Calculated properties

formula; symmetry; functional; net spin moment [μB/atom]
Cr2 Li3 Pu1 Se6; C2/m; r2SCAN; 0.92
Bi1 Eu2 Rb2 Sb1; P4mm; r2SCAN+rVV10; 2.33
Br2 Cu3 F6 Sn1; C2/m; r2SCAN+U; 0.08
Cr3Ti3Nb2O16; P1; r2SCAN+U; 0.33
Ir4 Mg1 Y1 Zr2; R-3m; r2SCAN; 0.12
Ac1 O6 Pu1 Rh1; P312; r2SCAN; 0.22
WMoCo6; Pmm2; r2SCAN; 0.00
Eu1 Li1 O8 S2; P-4n2; r2SCAN; 0.50
ScMn2B6; Immm; r2SCAN; 0.00
Cs2NpO2(SO4)2; P21/c; r2SCAN; 0.07
Au1 Co1 Zn5; P4/mmm; r2SCAN; 0.00
Ba2 K2 Np1 O6; C2/m; r2SCAN; 0.09